crystal	space group	case	theory	remark	result
a-Ga2O3	-	reaction Ga-O + H2 → Ga-H + H-O of one molecule with one Ga-O bond, TS for attack on Ga at one typical site: 1.92 Å bond, Ga with 5 O neighbors, leaving O with 3 Ga neighbors, angles to the bond 113° and 115°	r²SCAN+rVV10	a learned potential made the glass; reducing the cations instead may be far more favourable; a higher saddle may lie on the way	imaginary-mode wavenumber with the rest of the host held rigid 591 1/cm; distance between the attacked Ga and the leaving O 2.65 angstrom; Ga–H distance (attacked atom to the molecule's attacking atom) 1.75 angstrom; d(H_attacking–H_transferred) 0.93 angstrom; separation between the departing oxygen and the hydrogen being transferred 1.27 angstrom
a-InGaO (In:Ga = 1:2)	-	Ga atom (bonded to 4 O; 2.34 Å from the defect) at interstitial H (charge +1; as a hydroxyl; nearest metals Ga at 2.3 Å, Ga at 2.5 Å, Ga at 2.6 Å, In at 2.8 Å and In at 2.9 Å)	r2SCAN	such values missed their lab check; a learned potential made the glass	⁷¹Ga quadrupole coupling constant (C_Q) 26.5 MHz; electric field gradient asymmetry parameter 0.83
O3≡Si• dangling bond near the SiO2/Si(001) interface	-	3.1 Å into the amorphous SiO2 from interface 1, total charge 0, reaction: Si-Cl + H2O → Si-OH + HCl	RPBE	one path at one site in one model; the top is that of the reactants' approach, before the bond breaks; the reactants have a lower arrangement; not checked against measurements	forward activation energy 0.33 eV
bare Ag(111) slab	-	surface Ag atom (bonded to 2 H and 9 Ag; 0.1 Å above the adsorbate-free surface's top heavy atom) beside the adsorbed product of the step H2 → H* + H* (H2 dissociates at a bond to H), surface concentration Γ = 0.87 nm⁻²	RPBE ΔSCF on r²SCAN+rVV10 geometries	the product may have lower forms	binding energy of the Ag 3d5/2 photoemission line (zero at the Fermi level, calibrated using one measured line) 368.40 eV; silver 3d5/2 core-electron binding energy shift (ΔCEBE) from the same level in the substrate 0.09 eV
HfO2	-	oxygen recoil atom, 192-atom monoclinic baddeleyite cell at 0 K, a < b < c setting, β = 99°, one event with 27.1 eV transferred to an atom bound to 3 Hf, knocked approximately 3° away from [100] and 34° away from a bonded neighbour, with the O atom 2.8 Å ahead lying 1.1 Å off the initial line of flight	PBEsol on r²SCAN geometries	not checked against measurements	maximum potential energy along the trajectory relative to the perfect crystal 17.73 eV
amorphous SiO2 surface model (OH coverage = 4.1 nm⁻²)	-	band of the Si-O stretch of OH bonded to Si (mixed with the motion of the slab's own bonds; one mode per cell) at the reacting site after the step O-H* + O-Hf(NEtMe)3* → (O)2Hf(NEtMe)2* + HNEtMe (earlier: Hf(NEtMe)4 binds at O-H and loses NEtMe as HNEtMe), slab model with a cell area of 1.5 nm²	rev-vdW-DF2	such values missed their lab check in r2SCAN+rVV10; one small patch, and a learned potential made the glass; the product may have lower forms; less sure, as it couples to atoms that were held	harmonic vibrational wavenumber ν̃ 885 1/cm
aqueous conversion of [Sc(H2PO4)2(H2O)4]⁺ (octahedral, singlet, ligand bound by 2 phosphoryl O, protonated at phosphoryl O ×4) to [Sc(H2PO4)2(H2O)5]⁺ (capped trigonal prismatic, singlet, ligand bound by 2 phosphoryl O, protonated at phosphoryl O ×4)	-	balanced by liquid water; ligand, in any protonation state: phosphate	ωB97M-V/SMD//B3LYP-D4 with no outer waters	not checked against measurements	standard-state Gibbs free energy change (25 °C) 7.3 kJ/mol
substitutional Br at a top-layer Si site of Co/Si-terminated CoSi2(110)	-	Br displaced from the lattice site after relaxation	RPBE on rescaled rev-vdW-DF2 geometries	the same calculation in rev-vdW-DF2 missed its lab check on pure metals	energy to replace one silicon atom with bromine, referred to gaseous HBr less half a molecule of H2 and to solid silicon 0.32 eV; segregation energy relative to the equivalent site 3.8 Å below the surface (negative if this site is favored) -3.43 eV
hydroxylated hexagonal La2O3(0001), with 10.0 OH per nm²	-	reaction O-Hf(NMe2)3* + H2O → O-Hf(NMe2)2(OH)* + HNMe2 (co-reactant's ligand exchange; following O-H* + Hf(NMe2)4 → O-Hf(NMe2)3* + HNMe2; the grafted Hf is bonded to one O and two OH of the surface), 1.20 nm² cell	ωB97M-V//r²SCAN+rVV10	r2SCAN+rVV10 missed its lab check on barriers; a higher saddle may lie on the way; the saddle covers only a later part of the step; the saddle covers only part of the step	reverse reaction barrier relative to the adsorbed product state 0.05 eV
am-Ta2O5 with a surface OH concentration of 4.7 per nm²	-	Ti atom (in C9H21O3Ti; bonded to 3 O, and to 3 O of the surface) of the adsorbed product of the step O-H* + Ti(OiPr)4 → O-Ti(OiPr)3* + iPrOH, surface concentration Γ = 0.79 nm⁻²	r²SCAN on r²SCAN+rVV10 geometries	one small patch, and a learned potential made the glass; the surface is metastable, as it has a lower form; the product may have lower forms	Bader atomic charge q(Ti) in the electronic ground state 2.29 e; QTAIM charge of Ti in the presence of the core hole, including the hole's charge 2.08 e; Bader electron gain ΔN of the adsorbate in response to core ionization (overestimates the transferred charge) 0.38
pristine (001) facet of monoclinic-phase ZrO2	-	etch step *Zr + *OH + HCl(g) → *Zr-Cl + H2O(g) (HCl turning OH into H2O; once the site has reacted with 1 HCl), lateral cell size: 1.07 nm²	r²SCAN+rVV10	the reference surface relaxed to a lower form; the surface is metastable, as it has a lower form	change in outward dipole moment per cell after the reaction step and removal of any gaseous product, relative to the surface before the step -0.33 e Å
AlN	-	nickel-for-aluminum substitution (Ni_Al), charge +1, spin 1, about C3v symmetry, nucleus: N with 1 Ni at 1.89 Å and 3 Al at 1.90 to 1.94 Å, 1.89 Å from the atom with the most spin, mean of 3 alike	r²SCAN on HSE06 geometries	may be spin-contaminated; in a test radical the isotropic part was over 25% off the all-electron value	¹⁴N isotropic hyperfine coupling constant 12.9 MHz; ¹⁴N dipolar HFCC A_dip (A∥ = A_iso + 2A_dip) 4.47 MHz
P at the Σ11 (332)[1-10] symmetric tilt grain boundary of fcc Cu	-	area per solute atom of 1.20 nm²	r2SCAN	not checked against measurements	surface segregation energy from a substitutional site in bulk Cu, solute at its most stable site on either fracture surface (negative if bound) -1.42 eV
amorphous indium gallium zinc oxide with an atomic ratio of In:Ga:Zn = 1:4:1	-	O atom (bonded to 3 Ga; 2.23 Å from the defect) at interstitial H (charge +1; as a hydroxyl; nearest metals Ga at 2.4 Å, Ga at 2.4 Å, Zn at 2.4 Å, Ga at 2.8 Å and Zn at 3.1 Å)	r2SCAN	such values missed their lab check; a learned potential made the glass; the sign means little, as η is near 1	NQCC C_Q for ¹⁷O -3.81 MHz; electric field gradient asymmetry parameter 0.98
gaseous NbO(OH)	-	name: hydroxooxoniobium	G0W0@ωB97X-D3(BJ)//ωB97X-D3(BJ)	not checked against measurements	binding energy of occupied level 7 counted down from the HOMO, degenerate levels counted once 16.9 eV; binding energy of occupied level 8 counted down from the HOMO, degenerate levels counted once 26.7 eV; binding energy of occupied level 9 counted down from the HOMO, degenerate levels counted once 30.2 eV
CoAl	Pm-3m	(110)[001] shear loading, all other σ_ij = 0	r2SCAN	this method missed its lab check; run without spin, though a magnetic state lies lower at the highest stress	ideal shear strength (first maximum of the true stress) 26.2 GPa; theoretical strength as a fraction of the shear modulus (τ_th/μ) 0.159